First-principles data

Q: What does PBEsol give for orthorhombic intermetallic LaCo4Ru (1 1 0) (No. 65)?
A: The work function is 2.77 eV.

Q: What does r2SCAN give for the (1 1 0) facet of tetragonal titanium vanadium carbide (TiV2C) (No. 129)?
A: The work function is 4.24 eV.

Task: estimate the r2SCAN result for the (11-23) surface of Ti6Mo2Ge (R-3).
Answer: work function 3.76 eV

Q: What does r2SCAN give for tetragonal intermetallic LuVRu4Sn2 (1 1 2) (No. 123)?
A: The work function is 4.17 eV.